Computed values

When Ti<sub>3</sub>N (R-3c) is calculated with r2SCAN meta-GGA, the ratio of the second-largest to the largest principal plasma energy is 0.70, the solar-weighted absorptance of a planar surface is 45 %, the visible light transmittance of a film 200 nm thick is 0.00 %, the plasmonic FOM (−Re ε/Im ε) at 555 nm is 0.00, the R(555 nm) is 53 % and the reflectance contrast between polarisations at 555 nm is 11 points.
We ran r2SCAN meta-GGA on Co<sub>3</sub>Fe<sub>2</sub>Si (P-3m1) and found that its ratio of the second-largest to the largest principal plasma energy is 1, its solar-weighted absorptance of a planar surface is 43 %, its visible light transmittance of a film 10 nm thick is 22 %, its plasmonic FOM (−Re ε/Im ε) at 633 nm is 0.04, its R(633 nm) is 60 % and its reflectance contrast between polarisations at 633 nm is 1 points.
When Hf4AlC2 (Cmcm) is calculated with r2SCAN meta-GGA, the ratio of the second-largest to the largest principal plasma energy is 0.61, the solar-weighted absorptance of a planar surface is 51 %, the visible light transmittance of a film 10 nm thick is 33 %, the plasmonic FOM (−Re ε/Im ε) at 633 nm is 0.00, the R(633 nm) is 44 % and the reflectance contrast between polarisations at 633 nm is 3 points.
When NiNbAs<sub>2</sub> (Pnma) is calculated with r2SCAN meta-GGA, the ratio of the second-largest to the largest principal plasma energy is 0.97, the solar-weighted absorptance of a planar surface is 47 %, the visible light transmittance of a film 200 nm thick is 0.00 %, the plasmonic FOM (−Re ε/Im ε) at 555 nm is 0.00, the R(555 nm) is 47 % and the reflectance contrast between polarisations at 555 nm is 6 points.
We ran r2SCAN meta-GGA on IrCu3 (Pm-3m) and found that its ratio of the second-largest to the largest principal plasma energy is 1, its solar-weighted absorptance of a planar surface is 31 %, its visible light transmittance of a film 10 nm thick is 25 %, its plasmonic FOM (−Re ε/Im ε) at 633 nm is 0.62, its R(633 nm) is 67 % and its reflectance contrast between polarisations at 633 nm is 0 points.
When HfNbSn (I4/mmm) is calculated with r2SCAN+rVV10, the ratio of the second-largest to the largest principal plasma energy is 1, the solar-weighted absorptance of a planar surface is 44 %, the visible light transmittance of a film 10 nm thick is 21 %, the plasmonic FOM (−Re ε/Im ε) at 633 nm is 0.00, the R(633 nm) is 55 % and the reflectance contrast between polarisations at 633 nm is 0 points.
When Nb<sub>4</sub>SiTe<sub>4</sub> (Pbam) is calculated with r2SCAN+rVV10 (remark: only rough, in a semimetal), the ratio of the second-largest to the largest principal plasma energy is 0.35.
We ran r2SCAN meta-GGA on Sc<sub>4</sub>BSe<sub>3</sub> (R-3m) and found that its ratio of the second-largest to the largest principal plasma energy is 1, its solar-weighted absorptance of a planar surface is 54 %, its visible light transmittance of a film 10 nm thick is 55 %, its plasmonic FOM (−Re ε/Im ε) at 633 nm is 0.28, its R(633 nm) is 46 % and its reflectance contrast between polarisations at 633 nm is 15 points.
When InNi<sub>3</sub>Ge<sub>2</sub> (P6/mmm) is calculated with r2SCAN meta-GGA, the ratio of the second-largest to the largest principal plasma energy is 0.50, the solar-weighted absorptance of a planar surface is 41 %, the visible light transmittance of a film 10 nm thick is 35 %, the plasmonic FOM (−Re ε/Im ε) at 633 nm is 0.42, the R(633 nm) is 62 % and the reflectance contrast between polarisations at 633 nm is 20 points.
When Ga<sub>2</sub>ZrMg (P4/mmm) is calculated with r2SCAN meta-GGA, the ratio of the second-largest to the largest principal plasma energy is 0.91, the solar-weighted absorptance of a planar surface is 43 %, the visible light transmittance of a film 10 nm thick is 18 %, the plasmonic FOM (−Re ε/Im ε) at 633 nm is 0.00, the R(633 nm) is 54 % and the reflectance contrast between polarisations at 633 nm is 0 points.
We ran r2SCAN meta-GGA on tetragonal pentatungsten trisilicide and found that its ratio of the second-largest to the largest principal plasma energy is 1, its solar-weighted absorptance of a planar surface is 39 %, its visible light transmittance of a film 10 nm thick is 22 %, its plasmonic FOM (−Re ε/Im ε) at 250 nm is 0.0323, its R(250 nm) is 47 % and its reflectance contrast between polarisations at 250 nm is 3 points.
We ran r2SCAN+rVV10 on Mo<sub>3</sub>Ta<sub>3</sub>N<sub>4</sub> (P4mm) and found that its ratio of the second-largest to the largest principal plasma energy is 1, its solar-weighted absorptance of a planar surface is 43 %, its visible light transmittance of a film 10 nm thick is 25 %, its plasmonic FOM (−Re ε/Im ε) at 1550 nm is 0.51, its R(1550 nm) is 72 % and its reflectance contrast between polarisations at 1550 nm is 29 points.